Calculated properties

Crystal, System, Functional, Remark, Result
adsorbed CoHCl on Co(0001), -, r2SCAN+rVV10//rev-vdW-DF2, the same calculation in rev-vdW-DF2 missed its lab check, formation energy from bulk Co and gaseous HCl -1.01 eV
one F atom replacing one O atom in a-InGaZnO4 at a reduced density of 5.53 g/cm³, "O site coordinated by one Ga (1.90 Å), two Zn (2.02, 2.12 Å) and one In (2.11 Å) in the pristine host, Fermi level at CBM, relative to ½F2 and ½O2", HSE06 (relaxed in HSE06), a learned potential made the glass; not checked against measurements; one site in one model, formation energy in charge state +1 -0.76 eV